First-principles data

According to r2SCAN+rVV10, the reaction C2H5* + H* → C2H6(g) (recombinative desorption) at the two atoms of one dimer (Ga-C2H5 and P-H) on otherwise clean GaP(001) with the 2×4 mixed-dimer reconstruction (2.36 nm² supercell) (remark: the surface rearranged as it relaxed) has a C-H distance at the transition state (a bond that the reaction forms) of 1.56 Å, a Ga-C distance at the transition state (a bond that the reaction breaks) of 2.18 Å, a P-H distance at the transition state (a bond that the reaction breaks) of 1.69 Å and a lower bound on the transition state's imaginary frequency of 1143 cm-1.